r²SCAN predicts that a palladium-for-indium substitution in zinc-blende InP [F$\bar{4}$3m] (in its lowest form at each charge) (remark: the spin is unsure) has a (0/-) acceptor level above the valence band of 0.59 eV, a ∂(ε(0/-1) − E$_{VBM}$)/∂P of -3 meV/GPa and a d(E$_C$ − E$_T$)/dp, 0/-1 level of 88 meV/GPa.